Calculated properties

compound  case  method  remark  adsorption energy penalty vs. the clean surface (positive = weaker binding) [eV]
Ru(cyclo[CH2CHCHCHCHCH]) adsorbed on Ru(10-15) precovered with 13.3 O atoms per nm²  surface cell area 1.35 nm²  r2SCAN+rVV10//rev-vdW-DF2  the same calculation in rev-vdW-DF2 missed its lab check on clean surfaces; an adsorbate's ring lies on the surface, and has nearly left its metal; the search may have missed a lower arrangement of the layer; it binds differently on the clean surface  1.74